Relaxed structures from a DFT study of an O vacancy near the interface of HfSiO4 on Si(001)

They can include metastable forms and reference structures, such as a clean host or a free molecule. Learned potentials proposed many of the starting structures, and made any amorphous part.

A periodic cell (H4Hf19O87Si123, charge +2), relaxed in r2SCAN:
233
Lattice="10.8885 0 0 0 10.8885 0 -1.2979 0.0441 32.6726" pbc="T T T"
O 1.23 3.972 0.022
O 9.249 1.448 0.116
O 3.602 6.831 0.061
Si 5.635 10.251 0.427
Si 0.233 5.214 0.473
Si 4.812 5.783 0.506
Si 7.447 8.665 0.601
Si 10.35 0.365 0.682
Si 8.095 2.485 0.658
Si 2.291 2.907 0.725
Si 2.544 7.926 0.719
Si 9.324 4.182 1.732
Si 6.482 1.231 1.779
Si 6.474 6.897 1.79
Si 3.844 9.548 1.825
Si 3.84 4.154 1.928
Si 9.201 9.584 1.87
Si 1.056 1.434 2.019
Si 1.107 6.729 2.057
Si 7.913 5.517 3.085
Si 2.493 0.03 3.21
Si 5.217 2.705 3.155
Si 10.583 8.201 3.211
Si 7.88 0.038 3.279
Si 10.603 2.864 3.278
Si 5.144 8.184 3.263
Si 2.519 5.453 3.393
Si 6.596 4.115 4.491
Si 3.835 1.409 4.57
Si 9.255 1.447 4.591
Si 9.223 6.847 4.555
Si 1.115 9.555 4.553
Si 6.525 9.555 4.613
Si 1.1 4.124 4.68
Si 3.854 6.858 4.684
Si -0.231 0.069 5.903
Si 7.924 2.806 5.941
Si 5.26 5.468 5.928
Si 10.614 5.529 5.95
Si 7.902 8.202 5.95
Si 5.188 0.06 5.95
Si 2.483 2.746 5.97
Si 2.468 8.237 5.972
Si 1.122 1.395 7.323
Si 6.569 1.431 7.286
Si 3.869 4.133 7.281
Si 9.288 4.155 7.32
Si 6.579 6.837 7.331
Si 1.102 6.875 7.305
Si 3.839 9.598 7.33
Si 9.297 9.589 7.259
Si 7.947 0.062 8.621
Si 5.232 2.797 8.645
Si 2.502 5.512 8.621
Si -0.233 8.256 8.644
Si 2.494 0.067 8.697
Si -0.223 2.793 8.667
Si 7.952 5.509 8.7
Si 5.217 8.225 8.673
Si 9.289 1.418 10.001
Si 3.892 1.451 10.009
Si 6.577 4.142 10.037
Si 1.176 4.159 10.009
Si 3.837 6.864 10.016
Si 9.322 6.904 10.02
Si 1.126 9.583 10.032
Si 6.609 9.601 10.015
Si -0.173 5.556 11.344
Si -0.223 0.081 11.36
Si 5.257 0.099 11.362
Si 2.576 2.828 11.373
Si 7.927 2.755 11.38
Si 5.213 5.522 11.373
Si 2.498 8.233 11.392
Si 7.976 8.257 11.396
Si 1.211 1.428 12.648
Si 9.34 4.158 12.613
Si 6.575 6.89 12.71
Si 3.895 9.626 12.692
Si 6.569 1.425 12.813
Si 3.92 4.17 12.806
Si 1.16 6.883 12.787
Si 9.329 9.639 12.77
Si -0.118 2.84 13.908
Si 7.939 5.449 13.96
Si 2.552 0.095 14.053
Si -0.193 8.283 14.13
Si 5.256 8.32 14.073
Si 7.953 0.073 14.166
Si 5.246 2.8 14.233
Si 2.565 5.551 14.151
Si 9.427 1.538 15.266
Si 9.191 6.9 15.284
Si 1.171 4.14 15.397
Si 6.705 4.152 15.531
Si 3.965 6.935 15.48
Si 1.254 9.634 15.482
Si 3.791 1.446 15.565
Si 6.6 9.596 15.594
Si -0.397 5.446 16.495
Si -0.028 0.327 16.63
Si 5.735 5.964 16.648
Si 8.497 3.113 16.727
Si 7.426 7.635 16.67
Si 2.902 8.546 16.823
Si 2.132 2.565 16.881
Si 5.035 10.834 16.879
O 9.478 4.361 17.21
O 0.958 1.455 17.404
O 0.38 6.408 17.573
O 4.015 9.649 17.572
H 10.059 10.519 17.666
O 8.379 2.23 18.078
H 5.4 5.688 18.075
O 5.561 0.697 18.24
O 7.801 7.661 18.277
O 2.533 3.078 18.376
O 2.403 8.119 18.353
Hf 0.757 7.21 19.266
O 2.717 0.419 19.632
O 9.94 8.802 19.661
Si 5.923 1.036 19.759
Hf 3.273 9.487 19.822
O -0.174 0.577 19.882
Hf 9.036 1.964 19.902
Hf 1.674 2.08 19.877
O 9.958 6.015 19.968
O 7.459 0.821 20.11
Hf 8.463 7.56 20.073
O 5.41 2.51 20.242
O -0.028 3.332 20.151
O 1.977 6.04 20.205
O 1.307 9.105 20.29
O 8.43 3.84 20.433
O 4.485 5.06 20.484
Si -0.084 9.952 20.477
Si 9.867 4.525 20.682
O 5.154 10.774 20.729
O 3.971 7.733 20.831
Si 4.435 3.532 21.033
Si 3.394 6.189 20.967
O 2.941 2.988 21.13
O 7.058 8.318 21.13
O -0.535 9.932 22.031
O 1.401 1.075 22.073
O 9.287 1.659 22.082
O 3.03 9.714 22.082
O 9.139 7.347 22.221
O -0.841 4.827 22.275
Si 5.44 10.863 22.367
O 4.98 3.692 22.639
O 3.196 6.143 22.565
O 6.732 0.863 22.676
Si 2.589 0.217 22.766
O 4.099 0.947 22.896
O 5.487 9.394 22.995
Si 8.038 1.744 23.138
Hf 3.781 7.974 23.144
Hf 7.222 8.012 23.085
Si 9.559 6.083 23.16
Hf -0.21 0.412 23.343
O 5.623 6.785 23.447
O 7.526 3.223 23.5
Hf 6.392 4.852 23.71
O 8.062 5.968 23.867
O 1.848 7.948 23.963
O 1.92 0.046 24.227
O 8.856 0.975 24.33
Hf 4.321 2.636 24.32
O -0.229 6.267 24.294
O 7.814 9.197 24.493
Si 1.152 6.805 24.913
O -0.269 10.025 24.93
O 5.494 1.306 25.044
O 3.858 8.872 25.109
O 2.23 5.628 25.235
O 5.421 4.201 25.295
O 2.76 3.084 25.372
Hf 1.718 9.383 25.787
Hf 8.812 10.271 25.777
O 0.868 7.67 26.243
Si 2.333 4.391 26.274
Si 5.81 0.964 26.592
Si 4.459 9.026 26.615
O 7.38 0.668 26.864
O 9.762 1.103 26.93
O 5.093 10.473 26.917
O 0.894 4.277 27.009
O 5.531 7.885 27.03
O 1.126 10.57 27.244
O 8.867 9.073 27.34
O 5.422 2.307 27.364
Hf 5.541 4.239 27.496
O 3.45 4.577 27.458
O 3.09 9.042 27.466
Si 0.131 0.73 27.826
O 7.491 4.594 27.769
O 1.06 1.976 28.381
Si 5.719 7.533 28.638
Hf 8.324 1.046 28.673
O 5.085 6.037 28.782
O 9.465 3.125 28.91
Hf 0.487 4.027 28.864
Si 8.394 8.813 28.865
O 3.484 0.793 28.965
Si 8.547 4.522 29.013
O 7.312 7.59 28.967
O -1.029 5.532 29.078
O -0.675 0.269 29.185
O 7.749 10.197 29.392
Si 2.27 1.635 29.533
O 4.847 8.534 29.522
O 5.146 3.708 29.563
O 1.525 5.651 29.711
Hf 3.3 9.754 29.686
O 7.07 2.009 29.771
Hf 3.535 5.004 29.831
O -1.155 8.469 29.781
O 2.346 3.239 29.9
O 1.578 8.733 29.914
O 7.618 4.484 30.347
Hf 0.088 6.991 30.434
Si 6.463 3.317 30.472
O 1.562 0.591 30.556
Hf 0.145 10.058 30.732
O 3.859 10.264 31.532
O 3.942 5.319 31.66
O -1.047 6.092 31.73
H 6.573 8.309 31.902
O 6.033 3.131 31.994
O 0.359 8.39 32.045
O -1.062 10.792 32.024
H 1.705 2.254 32.303

A periodic cell (H4Hf19O87Si123, charge +1, net moment 1 μB), relaxed in r2SCAN:
233
Lattice="10.8885 0 0 0 10.8885 0 -1.2979 0.0441 32.6726" pbc="T T T"
O 9.245 1.429 0.129
O 1.197 3.957 0.067
O 3.586 6.834 0.075
Si 0.23 5.232 0.47
Si 4.813 5.785 0.452
Si 8.106 2.499 0.635
Si 5.648 10.284 0.571
Si 10.359 0.358 0.691
Si 2.531 7.939 0.713
Si 7.426 8.666 0.671
Si 2.266 2.896 0.751
Si 9.311 4.189 1.741
Si 6.498 1.274 1.825
Si 6.435 6.88 1.816
Si 3.832 4.16 1.911
Si 3.812 9.54 1.875
Si 9.197 9.59 1.9
Si 1.03 1.432 2.058
Si 1.09 6.745 2.062
Si 7.875 5.498 3.105
Si 5.178 2.712 3.181
Si 10.553 8.187 3.241
Si 2.448 0.015 3.251
Si 7.866 0.039 3.315
Si 10.565 2.86 3.304
Si 5.104 8.16 3.3
Si 2.492 5.444 3.39
Si 6.55 4.107 4.526
Si 3.793 1.401 4.595
Si 9.22 1.445 4.634
Si 9.178 6.831 4.578
Si 1.067 9.541 4.595
Si 6.486 9.546 4.636
Si 1.065 4.121 4.696
Si 3.803 6.839 4.717
Si 10.603 0.049 5.946
Si 5.132 0.04 5.977
Si 2.428 2.728 5.997
Si 7.863 2.787 5.98
Si 5.2 5.447 5.966
Si 10.561 5.506 5.977
Si 2.409 8.211 6.01
Si 7.848 8.18 5.98
Si 6.5 1.409 7.322
Si 3.804 4.109 7.319
Si 1.033 6.852 7.343
Si 9.232 9.568 7.299
Si 1.063 1.377 7.359
Si 9.224 4.137 7.357
Si 6.513 6.818 7.367
Si 3.776 9.577 7.364
Si 2.419 0.036 8.739
Si 7.861 0.028 8.659
Si -0.302 2.759 8.704
Si 5.153 2.765 8.69
Si 2.421 5.477 8.66
Si 7.872 5.479 8.742
Si -0.312 8.223 8.688
Si 5.137 8.195 8.712
Si 9.195 1.386 10.035
Si 1.083 4.128 10.05
Si 3.806 1.421 10.058
Si 6.491 4.11 10.087
Si 3.75 6.829 10.055
Si 9.229 6.879 10.068
Si 1.046 9.547 10.078
Si 6.521 9.566 10.061
Si -0.34 0.029 11.392
Si 5.16 0.055 11.41
Si 7.833 2.711 11.43
Si 2.469 2.791 11.417
Si -0.279 5.514 11.386
Si 5.114 5.487 11.424
Si 2.404 8.18 11.444
Si 7.869 8.216 11.456
Si 1.078 1.383 12.664
Si 9.229 4.128 12.67
Si 3.807 9.567 12.741
Si 1.042 6.832 12.837
Si 6.465 6.847 12.782
Si 9.219 9.596 12.833
Si 6.474 1.372 12.863
Si 3.803 4.142 12.852
Si -0.237 2.793 13.948
Si 7.816 5.398 14.04
Si 2.392 10.905 14.039
Si 7.841 0.02 14.249
Si 2.432 5.505 14.216
Si -0.332 8.208 14.19
Si 5.154 8.272 14.163
Si 5.13 2.754 14.251
Si 9.296 1.529 15.328
Si 9.056 6.837 15.391
Si 3.638 1.371 15.489
Si 1.041 4.068 15.458
Si 3.803 6.916 15.549
Si 1.113 9.573 15.508
Si 6.557 4.097 15.598
Si 6.523 9.512 15.713
Si -0.161 0.27 16.639
Si -0.518 5.371 16.578
Si 5.566 5.903 16.702
Si 8.326 3.067 16.818
Si 4.879 10.797 16.809
Si 2.042 2.467 16.892
Si 7.306 7.517 16.862
Si 2.736 8.524 16.91
O 9.312 4.325 17.328
O 0.897 1.335 17.406
O 0.3 6.309 17.63
O 3.875 9.641 17.599
H 9.909 10.481 17.669
O 5.334 0.905 18.05
O 8.202 2.14 18.143
H 5.186 5.596 18.113
O 2.49 2.935 18.386
O 2.224 8.135 18.443
O 7.632 7.334 18.475
Hf 0.479 7.207 19.329
Si 4.777 1.07 19.543
O 10.061 8.728 19.537
O 3.191 0.589 19.66
Hf 7.763 5.818 19.734
O -0.132 0.538 19.81
Hf 9.045 1.769 19.871
Hf 3.227 9.365 19.939
Hf 1.612 2.01 19.956
O 9.881 5.797 19.958
O 7.934 0.18 20.121
O -0.033 3.187 20.11
O 5.096 2.509 20.181
O 8.461 3.785 20.346
O 4.239 5.079 20.356
Si -0.177 9.888 20.435
O 5.364 10.683 20.401
O 1.793 6.248 20.451
O 1.365 9.309 20.483
Si 9.943 4.364 20.752
O 4.025 7.723 20.766
Si 3.294 6.237 21.019
O 2.719 3.112 21.137
Si 4.241 3.61 21.052
Si 6.831 10.597 21.186
O 7.071 5.927 21.547
O 6.911 9.087 21.684
O 1.42 0.896 21.927
O 9.362 1.751 22.024
O -0.735 9.967 21.961
O 3.361 9.808 22.12
O -0.756 4.652 22.31
O 6.889 0.809 22.384
O 4.953 3.821 22.524
O 9.564 7.334 22.478
O 3.353 6.194 22.62
Si 2.692 0.271 22.792
O 3.791 1.383 23.029
Si 8.049 1.761 23.04
Hf 7.675 7.879 23.037
Hf 4.042 8.025 23.158
Hf -0.211 0.384 23.263
O 7.47 3.212 23.339
Si 9.825 5.952 23.258
Hf 6.573 5.024 23.374
O 5.847 7.023 23.528
O 8.344 5.836 23.999
O 1.819 10.804 24.124
O 8.845 0.984 24.246
O 0.234 5.947 24.198
O 2.196 7.965 24.159
Hf 4.511 2.74 24.254
O 7.827 9.114 24.507
O 4.61 9.168 24.683
O 5.776 1.428 24.938
O -0.365 10.056 24.899
Si 1.391 6.755 24.959
O 5.595 4.441 25.19
O 2.937 3.118 25.383
O 2.542 5.725 25.431
Hf 1.511 9.402 25.735
Hf 8.727 10.313 25.737
O 0.713 7.64 26.125
Si 2.496 4.371 26.305
Si 4.62 9.224 26.292
Si 5.856 1.103 26.506
O 3.14 8.934 26.829
O 4.945 10.722 26.84
O 7.375 0.662 26.9
O 9.797 1.124 26.924
O 1.01 4.291 26.969
O 5.696 8.186 26.953
O 5.539 2.477 27.268
Hf 5.667 4.416 27.262
O 8.902 9.167 27.343
O 1.129 10.512 27.344
O 3.546 4.514 27.551
Si 0.158 0.749 27.832
O 7.584 4.696 27.761
O 1.117 1.995 28.354
Si 5.737 7.706 28.515
O 5.106 6.199 28.597
Hf 8.354 1.1 28.658
Hf 0.56 4.08 28.813
O 9.534 3.188 28.881
Si 8.431 8.886 28.861
O 3.563 0.877 29.032
Si 8.616 4.581 29.003
O 7.309 7.706 28.972
O -0.959 5.594 29.073
O -0.645 0.358 29.218
O 4.809 8.667 29.411
O 7.816 10.265 29.44
Si 2.303 1.703 29.529
O 5.248 3.854 29.544
Hf 3.645 5.066 29.717
O 1.581 5.715 29.663
O 7.118 2.075 29.761
O -1.1 8.509 29.758
O 2.367 3.302 29.895
O 1.663 8.823 29.932
Hf 3.364 9.905 29.852
Si 6.524 3.398 30.443
O 7.715 4.532 30.357
Hf 0.131 7.003 30.408
O 1.617 0.628 30.554
Hf 0.17 10.092 30.71
O 3.962 5.393 31.604
O -0.991 6.102 31.727
O 3.912 10.339 31.661
H 6.501 8.349 31.946
O 6.084 3.168 31.969
O 0.384 8.414 32.03
O -1.012 10.795 32.059
H 1.656 2.227 32.325

A periodic cell (H4Hf19O87Si123), relaxed in r2SCAN:
233
Lattice="10.8885 0 0 0 10.8885 0 -1.2979 0.0441 32.6726" pbc="T T T"
O 9.259 1.438 0.127
O 1.217 3.944 0.056
O 3.608 6.819 0.066
Si 4.838 5.771 0.423
Si 5.63 10.241 0.406
Si 0.253 5.222 0.454
Si 8.109 2.5 0.625
Si 7.447 8.657 0.603
Si 10.362 0.356 0.682
Si 2.291 2.887 0.734
Si 2.558 7.923 0.711
Si 6.486 1.234 1.749
Si 9.334 4.184 1.726
Si 6.467 6.879 1.776
Si 3.851 9.537 1.831
Si 3.858 4.153 1.893
Si 9.2 9.578 1.871
Si 1.054 1.422 2.038
Si 1.113 6.73 2.052
Si 5.209 2.693 3.141
Si 7.903 5.503 3.082
Si 2.485 0.008 3.22
Si 10.574 8.186 3.214
Si 7.867 0.034 3.269
Si 10.594 2.857 3.284
Si 5.14 8.163 3.263
Si 2.522 5.437 3.375
Si 6.579 4.1 4.492
Si 3.824 1.398 4.571
Si 9.238 1.437 4.593
Si 9.207 6.833 4.561
Si 1.098 9.539 4.563
Si 6.514 9.544 4.612
Si 1.096 4.116 4.679
Si 3.839 6.841 4.685
Si 10.631 0.051 5.913
Si 7.898 2.787 5.949
Si 5.235 5.447 5.937
Si 5.166 0.04 5.956
Si 2.463 2.728 5.978
Si 10.596 5.509 5.957
Si 2.445 8.213 5.981
Si 7.881 8.187 5.962
Si 1.092 1.378 7.335
Si 6.539 1.412 7.299
Si 3.841 4.115 7.298
Si 9.26 4.135 7.331
Si 6.548 6.819 7.345
Si 1.074 6.856 7.321
Si 3.81 9.578 7.341
Si 9.268 9.574 7.28
Si 7.907 0.043 8.645
Si 2.464 5.487 8.644
Si 2.454 0.04 8.714
Si -0.263 2.766 8.688
Si 5.195 2.77 8.666
Si 7.915 5.482 8.718
Si -0.269 8.231 8.667
Si 5.175 8.2 8.694
Si 3.848 1.424 10.031
Si 9.24 1.401 10.034
Si 1.129 4.136 10.033
Si 3.79 6.841 10.048
Si 9.277 6.879 10.045
Si 6.564 9.576 10.039
Si 6.534 4.117 10.064
Si 1.086 9.558 10.061
Si -0.284 0.045 11.387
Si 5.202 0.064 11.39
Si 7.873 2.734 11.427
Si 2.524 2.8 11.394
Si -0.227 5.525 11.377
Si 5.166 5.494 11.406
Si 2.442 8.2 11.437
Si 7.919 8.223 11.425
Si 1.145 1.402 12.66
Si 9.274 4.154 12.669
Si 3.848 9.589 12.734
Si 3.861 4.145 12.834
Si 1.09 6.847 12.838
Si 6.518 6.862 12.757
Si 9.268 9.596 12.806
Si 6.505 1.387 12.85
Si -0.184 2.81 13.933
Si 7.879 5.45 14.046
Si 2.472 0.059 14.06
Si 5.196 8.271 14.137
Si 2.503 5.514 14.198
Si -0.287 8.23 14.193
Si 7.874 10.9 14.204
Si 5.174 2.769 14.263
Si 9.349 1.493 15.267
Si 1.093 4.105 15.431
Si 9.094 6.892 15.438
Si 1.187 9.587 15.488
Si 3.693 1.411 15.562
Si 6.632 4.119 15.574
Si 3.886 6.902 15.551
Si 6.539 9.53 15.671
Si -0.121 0.256 16.621
Si -0.455 5.409 16.573
Si 8.429 3.052 16.749
Si 5.646 5.906 16.726
Si 2.028 2.507 16.911
Si 7.319 7.597 16.913
Si 2.8 8.522 16.901
Si 4.936 10.799 16.859
O 9.409 4.297 17.224
O 0.862 1.379 17.375
O 3.935 9.623 17.555
H 9.964 10.421 17.638
O 0.311 6.334 17.669
O 5.483 0.765 18.133
O 8.325 2.143 18.069
H 5.258 5.556 18.118
O 2.394 3.035 18.388
O 2.249 8.141 18.403
O 7.561 7.622 18.55
Hf 0.579 7.239 19.363
O 2.723 0.453 19.636
Si 5.755 0.989 19.7
O 9.8 8.639 19.822
O -0.329 0.47 19.87
Hf 8.955 1.902 19.931
Hf 1.562 2.03 19.949
O 9.768 5.987 20.021
Hf 3.183 9.502 19.967
O 7.31 0.817 20.072
O -0.147 3.303 20.148
O 5.167 2.412 20.195
O 4.263 5.026 20.32
O 8.322 3.751 20.437
O 1.809 6.148 20.371
Hf 8.193 7.354 20.401
O 1.198 9.12 20.363
Si -0.248 9.866 20.541
O 5.241 10.492 20.516
Si 9.729 4.476 20.713
O 3.952 7.72 20.775
Si 4.267 3.529 20.972
Si 3.323 6.204 20.961
O 2.746 3.064 21.1
O 6.995 6.287 21.628
Si 6.495 10.04 21.651
O 1.294 1.004 22.007
O 9.252 1.609 22.062
O 3.076 9.792 22.111
O -0.661 9.901 22.098
O 9.939 4.807 22.293
O 9.183 7.422 22.405
O 4.912 3.786 22.482
O 6.86 0.488 22.559
O 3.307 6.159 22.568
O 5.624 9.111 22.723
Si 2.586 0.315 22.779
O 3.79 1.324 22.98
Si 7.946 1.597 23.074
Si 9.578 6.069 23.244
Hf 3.886 7.984 23.172
O 7.323 3.063 23.304
Hf 6.483 4.958 23.293
Hf 7.23 7.895 23.323
Hf -0.235 0.386 23.352
O 5.59 6.82 23.83
O 8.15 5.892 24.048
O 1.915 7.954 23.973
Hf 4.515 2.665 24.21
O 1.794 10.898 24.179
O 8.81 0.935 24.323
O -0.096 6.177 24.271
O 7.712 9.088 24.741
Si 1.243 6.79 24.907
O 5.731 1.335 24.956
O -0.304 9.979 24.968
O 5.615 4.343 25.149
O 3.885 9.019 25.086
O 2.35 5.649 25.235
O 2.956 3.1 25.345
Hf 1.71 9.4 25.735
Hf 8.806 10.288 25.807
Si 2.469 4.373 26.219
O 0.921 7.659 26.231
Si 5.877 1.063 26.522
Si 4.491 9.177 26.586
O 7.395 0.651 26.936
O 9.79 1.138 26.944
O 5.009 10.667 26.895
O 1.017 4.248 26.955
O 5.624 8.103 27.025
Hf 5.67 4.371 27.203
O 1.152 10.569 27.244
O 5.533 2.439 27.27
O 3.55 4.598 27.44
O 8.95 9.154 27.418
O 3.143 9.075 27.474
O 7.59 4.656 27.724
Si 0.165 0.74 27.818
O 1.103 1.978 28.375
O 5.166 6.104 28.634
Si 5.77 7.614 28.59
Hf 8.365 1.066 28.687
Hf 0.565 4.053 28.798
O 9.534 3.169 28.892
Si 8.438 8.864 28.914
O 3.529 0.807 28.997
Si 8.614 4.565 28.977
O 7.352 7.648 28.98
O -0.956 5.577 29.051
O -0.629 0.287 29.193
Si 2.306 1.657 29.532
O 5.219 3.771 29.532
O 4.876 8.537 29.547
O 7.801 10.236 29.481
O 1.59 5.676 29.65
Hf 3.322 9.748 29.625
Hf 3.653 5.019 29.69
O 7.133 2.048 29.786
O -1.118 8.485 29.827
O 2.397 3.266 29.868
O 1.592 8.737 29.896
O 7.689 4.532 30.318
Si 6.516 3.38 30.426
Hf 0.154 6.993 30.385
O 1.587 0.621 30.565
Hf 0.183 10.074 30.727
O 3.85 10.24 31.526
O 3.97 5.371 31.575
O -0.97 6.09 31.717
H 6.583 8.293 31.91
O 6.097 3.184 31.965
O 0.403 8.405 32.044
O -1.026 10.789 32.046
H 1.688 2.223 32.31

A periodic cell (H4Hf19O87Si123, charge +1, net moment 1 μB), relaxed in r2SCAN:
233
Lattice="10.8885 0 0 0 10.8885 0 -1.2979 0.0441 32.6726" pbc="T T T"
O 9.258 1.44 0.127
O 1.214 3.942 0.055
O 3.61 6.82 0.072
Si 0.253 5.224 0.445
Si 4.839 5.77 0.417
Si 5.63 10.241 0.4
Si 8.107 2.503 0.618
Si 7.446 8.656 0.595
Si 10.362 0.358 0.676
Si 2.29 2.885 0.726
Si 2.556 7.924 0.705
Si 6.486 1.234 1.742
Si 9.334 4.185 1.719
Si 6.467 6.88 1.77
Si 3.851 9.537 1.826
Si 3.857 4.151 1.885
Si 9.198 9.578 1.863
Si 1.052 1.423 2.034
Si 1.112 6.729 2.046
Si 5.208 2.692 3.133
Si 7.902 5.503 3.074
Si 2.484 0.008 3.213
Si 10.572 8.185 3.206
Si 7.865 0.034 3.262
Si 10.591 2.859 3.278
Si 5.139 8.163 3.256
Si 2.521 5.435 3.368
Si 6.577 4.099 4.48
Si 3.822 1.398 4.562
Si 9.235 1.437 4.583
Si 9.206 6.833 4.551
Si 1.095 9.539 4.554
Si 6.512 9.543 4.602
Si 1.094 4.116 4.672
Si 3.838 6.84 4.675
Si 10.628 0.05 5.907
Si 7.894 2.787 5.944
Si 5.234 5.445 5.931
Si 5.165 0.04 5.95
Si 2.462 2.727 5.973
Si 10.594 5.509 5.952
Si 2.442 8.212 5.974
Si 7.879 8.187 5.956
Si 1.089 1.377 7.324
Si 6.536 1.412 7.289
Si 3.839 4.114 7.289
Si 9.257 4.135 7.321
Si 6.546 6.819 7.334
Si 1.072 6.857 7.312
Si 3.807 9.578 7.329
Si 9.265 9.574 7.27
Si 7.903 0.042 8.643
Si 2.463 5.488 8.642
Si 2.451 0.039 8.71
Si -0.265 2.765 8.684
Si 5.192 2.769 8.665
Si 7.911 5.481 8.715
Si -0.272 8.231 8.664
Si 5.172 8.2 8.69
Si 3.843 1.421 10.023
Si 9.237 1.401 10.026
Si 1.126 4.135 10.023
Si 3.789 6.843 10.04
Si 9.273 6.878 10.036
Si 6.559 9.575 10.029
Si 6.531 4.116 10.056
Si 1.085 9.556 10.052
Si -0.287 0.043 11.388
Si 5.196 0.063 11.392
Si 7.871 2.733 11.428
Si 2.519 2.8 11.397
Si -0.229 5.524 11.376
Si 5.164 5.493 11.408
Si 2.44 8.201 11.439
Si 7.914 8.222 11.425
Si 1.142 1.399 12.655
Si 9.27 4.157 12.662
Si 3.844 9.589 12.733
Si 6.5 1.388 12.843
Si 3.858 4.145 12.829
Si 1.088 6.846 12.83
Si 6.511 6.866 12.752
Si 9.262 9.593 12.798
Si -0.19 2.811 13.942
Si 2.467 0.061 14.073
Si 7.877 5.451 14.054
Si 5.19 8.27 14.148
Si 2.502 5.516 14.203
Si -0.289 8.228 14.192
Si 7.866 10.897 14.201
Si 5.172 2.77 14.267
Si 9.341 1.484 15.258
Si 1.097 4.102 15.427
Si 9.09 6.898 15.434
Si 1.179 9.58 15.485
Si 3.693 1.419 15.56
Si 6.63 4.12 15.574
Si 3.881 6.9 15.558
Si 6.541 9.529 15.668
Si -0.137 0.245 16.619
Si -0.45 5.415 16.584
Si 5.64 5.899 16.737
Si 8.434 3.046 16.757
Si 2.017 2.502 16.929
Si 7.317 7.594 16.928
Si 2.792 8.525 16.913
Si 4.934 10.804 16.867
O 9.413 4.296 17.208
O 0.855 1.368 17.342
O 3.931 9.627 17.532
H 9.953 10.416 17.642
O 0.313 6.345 17.666
O 5.479 0.765 18.138
O 8.342 2.135 18.067
H 5.249 5.543 18.125
O 2.371 3.03 18.401
O 2.241 8.153 18.41
O 7.56 7.627 18.555
Hf 0.574 7.244 19.378
O 2.716 0.456 19.633
Si 5.751 0.991 19.709
O 9.798 8.644 19.827
O -0.325 0.472 19.876
Hf 8.957 1.901 19.948
Hf 1.561 2.03 19.995
O 9.769 5.991 20.021
Hf 3.177 9.51 20.006
O 7.307 0.825 20.066
O 5.159 2.415 20.196
O -0.146 3.305 20.156
O 4.264 5.027 20.321
O 8.322 3.754 20.429
O 1.811 6.152 20.371
Hf 8.188 7.357 20.421
O 1.192 9.116 20.382
O 5.238 10.495 20.524
Si -0.253 9.868 20.553
Si 9.728 4.48 20.717
O 3.956 7.72 20.769
Si 4.272 3.535 20.983
Si 3.326 6.207 20.964
O 2.75 3.073 21.121
O 6.993 6.291 21.632
Si 6.491 10.037 21.663
O 1.297 1.005 22.02
O 9.25 1.611 22.065
O 3.072 9.794 22.125
O -0.666 9.907 22.108
O 9.932 4.811 22.295
O 9.182 7.425 22.406
O 4.918 3.789 22.489
O 6.86 0.491 22.559
O 3.308 6.16 22.569
O 5.618 9.11 22.732
Si 2.587 0.318 22.8
O 3.794 1.324 22.986
Si 7.946 1.597 23.081
Si 9.578 6.073 23.25
Hf 3.888 7.978 23.192
O 7.331 3.067 23.307
Hf 6.486 4.954 23.312
Hf 7.227 7.895 23.339
Hf -0.236 0.385 23.371
O 5.589 6.82 23.842
O 1.914 7.954 23.979
O 8.15 5.901 24.055
Hf 4.513 2.667 24.22
O 1.793 10.902 24.195
O 8.811 0.934 24.327
O -0.095 6.179 24.273
O 7.704 9.096 24.748
Si 1.244 6.789 24.913
O 5.741 1.343 24.956
O -0.307 9.976 24.975
O 3.885 9.013 25.093
O 5.616 4.344 25.152
O 2.353 5.648 25.233
O 2.955 3.098 25.352
Hf 1.709 9.396 25.75
Hf 8.803 10.288 25.82
Si 2.468 4.374 26.223
O 0.923 7.653 26.239
Si 5.878 1.067 26.523
Si 4.494 9.181 26.591
O 7.393 0.65 26.942
O 9.789 1.137 26.945
O 5.002 10.675 26.887
O 1.014 4.253 26.954
O 5.63 8.112 27.034
Hf 5.671 4.375 27.212
O 5.534 2.444 27.27
O 1.144 10.559 27.26
O 3.548 4.601 27.443
O 8.944 9.151 27.424
O 3.145 9.078 27.479
O 7.589 4.662 27.728
Si 0.162 0.741 27.822
O 1.105 1.98 28.37
O 5.163 6.109 28.635
Si 5.769 7.619 28.599
Hf 8.361 1.071 28.692
Hf 0.564 4.054 28.797
O 9.533 3.174 28.894
Si 8.433 8.867 28.921
O 3.533 0.809 28.993
Si 8.614 4.57 28.979
O 7.349 7.651 28.994
O -0.955 5.582 29.053
O -0.633 0.298 29.199
Si 2.309 1.659 29.525
O 5.22 3.777 29.529
O 7.8 10.241 29.487
O 1.591 5.678 29.649
O 4.872 8.541 29.555
Hf 3.317 9.751 29.621
Hf 3.65 5.022 29.685
O 7.132 2.052 29.793
O -1.119 8.49 29.829
O 2.397 3.267 29.866
O 1.588 8.733 29.896
O 7.69 4.537 30.322
Si 6.516 3.387 30.425
Hf 0.154 6.996 30.376
O 1.591 0.617 30.556
Hf 0.183 10.075 30.721
O 3.846 10.245 31.526
O 3.972 5.371 31.574
O -0.97 6.095 31.716
H 6.585 8.29 31.905
O 6.093 3.191 31.966
O 0.402 8.408 32.045
O -1.019 10.791 32.049
H 1.685 2.216 32.305
